Simulation summary

Pb2ZrNbO6 (space group P4/mmm) (external pressure of 10 GPa) was studied in PBE+SOC, where its D(E) averaged from about 0.2 eV below to about 0.2 eV above EF equals 0.368 states/eV per atom.
Within PBEsol, CaPd2As2 (space group I4/mmm) (biaxially strained by +1% in the (001) plane) is found to have a D(E) averaged from about 0.2 eV below to about 0.2 eV above EF of 0.362 states/eV per atom, an energy difference ΔE with respect to the unstrained lattice of 1.221 meV atom⁻¹ and an average of the two in-plane principal stresses (tension taken as positive) of 1.007 GPa.